First-principles data

| Compound | Symmetry | Functional | Remark | Energy of mixing from PtO2 and PtS2 in the P-3m1 structure [meV/atom] |
|---|---|---|---|---|
| Pt<sub>3</sub>S<sub>5</sub>O | No. 146 | LDA | doubtful: it includes the strain energy of another functional's geometry | 31.32 |
| Pt<sub>3</sub>SO<sub>5</sub> | No. 146 | RPA@r²SCAN | - | 47.23 |